Relaxed structures from a DFT study of the aqueous equilibrium [Zr(C6H6O7)(H2O)5]²⁺ ⇌ [Zr(C6H5O7)(H2O)5]⁺ + H⁺; ligand, in any protonation state: citrate

They can include metastable forms and fragments. Learned potentials proposed many of the starting structures.

A dissolved species (6 C, 15 H, 12 O and 1 Zr atoms, charge +1, singlet), relaxed in B3LYP-D4 in a continuum of water:
34
pbc="F F F"
Zr 0.877 0.93 0.005
O -0.522 -0.336 -0.684
C -0.634 -1.59 -0.059
C 0.388 -2.551 -0.694
C 1.829 -2.042 -0.734
O 2.075 -0.796 -0.464
O 2.73 -2.83 -1.045
C -2.059 -2.116 -0.216
C -3.103 -1.222 0.408
O -4.34 -1.661 0.18
O -2.889 -0.214 1.065
C -0.269 -1.425 1.441
O 0.398 -0.342 1.686
O -0.553 -2.274 2.284
H 0.09 -2.731 -1.74
H 0.384 -3.527 -0.188
H -2.298 -2.226 -1.285
H -2.165 -3.116 0.233
O -0.025 1.877 -1.866
O 2.712 1.615 -1.219
O 2.463 1.213 1.619
O 1.115 3.271 0.199
O -0.984 1.839 1.018
H -4.988 -1.067 0.606
H -0.122 2.843 -1.906
H -0.872 1.49 -2.146
H 3.24 0.858 -1.526
H 2.595 2.202 -1.984
H 2.312 0.8 2.486
H 2.898 2.067 1.772
H 0.793 3.672 1.024
H 2.007 3.632 0.062
H -1.686 1.148 1.074
H -1.397 2.61 0.595

A dissolved species (6 C, 15 H, 12 O and 1 Zr atoms, charge +1, singlet), relaxed in B3LYP-D4 in a continuum of water:
34
pbc="F F F"
Zr -1.064 0.976 -0.754
O 0.59 0.221 0.241
C 1.262 -0.929 -0.207
C 2.773 -0.821 0.074
C 3.441 0.462 -0.382
O 4.582 0.502 -0.811
O 2.737 1.579 -0.237
C 0.672 -2.209 0.465
C 0.403 -1.995 1.931
O 1.415 -2.32 2.724
O -0.65 -1.55 2.371
C 0.959 -1.072 -1.721
O -0.08 -0.385 -2.089
O 1.618 -1.794 -2.463
H 2.93 -0.867 1.164
H 3.303 -1.67 -0.373
H 1.362 -3.05 0.322
H -0.291 -2.447 -0.004
O -2.23 -0.47 0.507
O -0.815 2.111 1.237
O -0.44 2.588 -1.652
O -3.055 2.154 -0.447
O -2.551 0.355 -2.347
H 1.184 -2.137 3.656
H -1.742 -0.902 1.262
H -3.165 -0.386 0.746
H -0.326 1.601 1.905
H -1.588 2.491 1.685
H -0.504 3.551 -1.698
H 1.811 1.331 0.054
H -2.997 3.122 -0.504
H -3.595 1.96 0.337
H -3.5 0.506 -2.205
H -2.449 -0.506 -2.786

A dissolved species (6 C, 13 H, 11 O and 1 Zr atoms, charge +1, singlet), relaxed in B3LYP-D4 in a continuum of water:
31
pbc="F F F"
Zr 0.605 -1.204 0.246
O -0.016 0.702 0.557
C -0.391 1.433 -0.6
C 0.872 1.947 -1.318
C 1.954 0.922 -1.642
O 1.906 -0.244 -1.049
O 2.861 1.216 -2.415
C -1.285 2.619 -0.204
C -2.494 2.27 0.642
O -2.337 1.3 1.539
O -3.558 2.862 0.56
C -1.14 0.44 -1.53
O -0.849 -0.801 -1.274
O -1.896 0.809 -2.421
H 0.599 2.461 -2.25
H 1.349 2.698 -0.666
H -1.626 3.158 -1.096
H -0.678 3.317 0.397
O 1.008 -0.806 2.413
O 0.53 -3.01 -1.094
O 2.389 -2.476 0.838
O -1.117 -2.285 1.223
H 2.884 -2.966 0.158
H 1.103 -1.524 3.063
H 0.725 -3.91 -0.78
H -1.516 -1.925 2.034
H -1.847 -2.619 0.673
H 0.527 -0.08 2.848
H -0.186 -3.078 -1.748
H -1.424 0.905 1.43
H 3.048 -2.133 1.465

A dissolved species (6 C, 15 H, 12 O and 1 Zr atoms, charge +1, singlet), relaxed in B3LYP-D4 in a continuum of water:
34
pbc="F F F"
Zr 0.845 1.737 0.262
O -0.144 -0.044 -0.722
C -0.931 -0.998 0.014
C -0.621 -2.423 -0.445
C 0.786 -2.901 -0.202
O 1.667 -2.283 0.375
O 0.979 -4.127 -0.676
C -2.427 -0.673 -0.179
C -2.827 -0.568 -1.631
O -4.097 -0.863 -1.853
O -2.064 -0.207 -2.518
C -0.586 -0.767 1.499
O 0.063 0.317 1.731
O -0.966 -1.568 2.352
H -1.295 -3.124 0.071
H -0.834 -2.531 -1.52
H -2.646 0.312 0.267
H -3.05 -1.416 0.335
O -0.675 2.932 0.701
O 1.73 2.257 2.366
O 2.56 3.239 0.093
O 0.908 2.267 -1.67
O 2.579 0.251 0.275
H 2.85 3.424 -0.816
H 0.321 1.998 -2.389
H -1.116 2.985 1.561
H 1.259 1.784 3.073
H 3.303 0.368 0.911
H -0.555 0.05 -1.617
H 3.356 3.208 0.648
H 1.775 3.188 2.642
H 2.274 -0.687 0.353
H -4.315 -0.724 -2.796
H 1.895 -4.414 -0.494

A dissolved species with 12 outer waters (6 C, 39 H, 24 O and 1 Zr atoms, charge +1, singlet), relaxed in B3LYP-D4 in a continuum of water:
70
pbc="F F F"
Zr 1.135 0.241 -0.871
O -0.162 -1.24 -1.527
C -0.279 -2.393 -0.737
C 0.821 -3.387 -1.155
C 2.19 -2.737 -1.314
O 2.359 -1.526 -0.902
O 3.122 -3.379 -1.828
C -1.678 -3.018 -0.885
C -2.76 -2.211 -0.202
O -3.759 -2.923 0.252
O -2.708 -0.983 -0.067
C -0.082 -1.987 0.746
O 0.384 -0.8 0.908
O -0.363 -2.757 1.672
H 0.552 -3.841 -2.121
H 0.917 -4.21 -0.429
H -1.923 -3.078 -1.958
H -1.697 -4.041 -0.489
O 0.488 0.877 -2.93
O 3.032 0.842 -1.999
O 2.548 0.619 0.82
O 1.204 2.547 -0.652
O -0.954 1.107 -0.382
H -4.437 -2.351 0.778
H 0.562 1.842 -3.16
H -0.415 0.579 -3.209
H 3.685 0.113 -2.195
H 3.531 1.607 -1.635
H 2.657 -0.047 1.556
H 2.835 1.496 1.175
H 0.855 2.843 0.233
H 2.121 2.916 -0.716
H -1.602 0.362 -0.364
H -1.292 1.758 -1.016
O 4.762 -1.159 -2.573
H 4.277 -1.986 -2.343
H 4.976 -1.24 -3.515
O -5.405 -1.587 1.711
H -4.848 -0.886 2.107
H -6.087 -1.11 1.175
O -0.558 0.876 2.889
H -0.194 0.29 2.187
H -1.531 0.776 2.785
O 3.206 3.033 1.889
H 2.257 3.247 2.053
H 3.636 3.002 2.756
O -3.31 0.362 2.306
H -3.106 -0.048 1.437
H -3.713 1.217 2.087
O 2.921 -1.13 2.79
H 2.091 -1.289 3.308
H 3.573 -0.823 3.438
O 0.509 -1.599 4.047
H 0.149 -2.078 3.262
H 0.103 -0.714 3.969
O 0.469 3.195 1.863
H -0.101 3.954 2.058
H 0.034 2.403 2.28
O 0.669 3.539 -3.228
H 0.698 3.548 -2.251
H -0.17 3.963 -3.465
O 3.831 3.2 -0.78
H 3.882 3.291 0.197
H 4.141 4.037 -1.156
O -1.867 -0.38 -3.372
H -1.399 -0.842 -2.627
H -2.631 0.05 -2.96
O -7.325 -0.368 0.177
H -6.952 0.139 -0.561
H -7.867 0.274 0.663

A dissolved species with 12 outer waters (6 C, 39 H, 24 O and 1 Zr atoms, charge +1, singlet), relaxed in B3LYP-D4 in a continuum of water:
70
pbc="F F F"
Zr 0.652 0.405 -0.32
O -0.45 -1.034 -1.264
C -0.428 -2.343 -0.745
C 0.771 -3.085 -1.358
C 2.084 -2.33 -1.2
O 2.103 -1.226 -0.553
O 3.128 -2.803 -1.703
C -1.754 -3.059 -1.041
C -2.916 -2.495 -0.253
O -3.909 -3.338 -0.096
O -2.935 -1.353 0.21
C -0.245 -2.267 0.793
O 0.086 -1.103 1.23
O -0.417 -3.26 1.505
H 0.594 -3.235 -2.434
H 0.898 -4.083 -0.911
H -1.989 -2.962 -2.113
H -1.676 -4.134 -0.828
O -0.297 1.469 -2.084
O 2.357 1.083 -1.6
O 1.952 0.705 1.521
O 0.879 2.712 -0.015
O -1.313 0.988 0.575
H -4.649 -2.959 0.493
H -0.574 2.424 -2.009
H -1.052 1.007 -2.524
H 3.144 0.528 -1.863
H 2.332 1.883 -2.144
H 1.425 0.978 2.321
H 2.623 1.425 1.389
H 0.4 3.118 0.753
H 1.826 2.92 0.146
H -1.95 0.252 0.465
H -1.792 1.847 0.438
O -1.323 3.946 -2.003
H -0.684 4.67 -1.926
H -1.766 3.898 -1.123
O -3.959 -0.624 2.656
H -4.334 0.27 2.62
H -3.624 -0.799 1.747
O 5.604 1.373 -0.34
H 5.276 0.708 -0.985
H 6.253 1.901 -0.829
O 4.481 -0.425 -2.175
H 4.823 -0.424 -3.082
H 4.144 -1.34 -2.007
O -2.413 3.421 0.458
H -1.818 3.708 1.193
H -3.322 3.566 0.759
O 3.558 2.746 0.801
H 3.931 3.334 1.474
H 4.33 2.308 0.355
O -0.359 3.751 2.174
H -0.127 3.019 2.801
H 0.016 4.563 2.547
O -1.249 -0.534 3.611
H -2.199 -0.492 3.369
H -0.796 -0.816 2.785
O 3.138 -5.264 -2.947
H 4.025 -5.621 -2.79
H 3.137 -4.389 -2.491
O 0.411 1.574 3.592
H 0.832 1.678 4.459
H -0.284 0.869 3.704
O -5.754 -2.521 1.572
H -5.299 -1.829 2.103
H -6.516 -2.075 1.171
O -2.244 -0.165 -3.046
H -1.709 -0.668 -2.38
H -3.092 0.005 -2.609
